{"compound": "monoclinic Hf5CaN6", "space_group": "C2/m", "method": "r2SCAN", "maximum ρλ over the transport axes [×10⁻¹⁶ Ω m²]": 14.7}